Simulation summary

With GGA-PBE, we obtain for TmFe12B6 (space group R-3m) a formation energy per atom of -0.29 eV atom⁻¹. With SevenNet-0 (machine-learned potential), we obtain for AgCl<sub>6</sub>Cs<sub>2</sub>Sc (space group Fm-3m, cubic) a formation energy per atom of -1.88 eV atom⁻¹. Calculations on CdNiO2 (space group R-3m) with LAK (remark: doubtful: it includes the strain energy of another functional's geometry) yield a formation energy per atom of -1.32 eV atom⁻¹. With DFT-LDA, we obtain for Al<sub>2</sub>Ga<sub>2</sub>InSb<sub>5</sub> (space group R3m, rhombohedral) (remark: doubtful: it includes the strain energy of another functional's geometry) a formation energy per atom of -0.12 eV atom⁻¹. Calculations on AgCl<sub>5</sub>Cu<sub>4</sub> (space group Immm, orthorhombic) with PW91 (remark: doubtful: it relaxed to a cell whose proportions differ from the given one's by over 8%) yield a formation energy per atom of -0.43 eV atom⁻¹. With r²SCAN, we obtain for AlCuNi (space group I4mm, tetragonal) (remark: doubtful: it includes the strain energy of another functional's geometry) a formation energy per atom of -0.36 eV atom⁻¹. Calculations on Fe<sub>3</sub>Zn (space group Pm-3m, cubic) with PET-OMat-S (machine-learned potential) yield a formation energy per atom of 0.01 eV atom⁻¹. With PBE+D3(BJ), we obtain for PtS<sub>4</sub>Ti (space group P2/m, monoclinic) a formation energy per atom of -0.86 eV atom⁻¹.